DFT results

formula, system, method, remark, initial-state O 1s binding-energy shift (relative to its element's mean in the defect-free film) [eV], initial-state O 1s binding-energy shift (relative to the same atom without the defect) [eV]
amorphous InGaZnO4 (cooled at 270 K/ps), "O atom (bonded to 3 In and 1 Zn; 3.43 Å from the defect) at an O vacancy (charge +2; the missing O was bonded to 1 In and 3 Zn; nearest metals Zn at 1.9 Å, Zn at 2.1 Å, In at 2.6 Å, Zn at 2.9 Å and Ga at 3.3 Å)", DFT (r2SCAN), "not checked against measurements; a learned potential made the glass; includes a lasting rearrangement of the glass; without the cell's charged background, about 0.2 eV higher per unit of positive charge; with the core hole its sign may differ", 0.24, 0.17